DFT results

PBEsol run on fluorite CaF₂, sodium interstitial (Naᵢ), lowest-energy state along the hop path (remark: not checked against measurements) finished: isotropic elastic dipole in charge state +1 with the Fermi level at the VBM (positive for lattice expansion) = 5.1 eV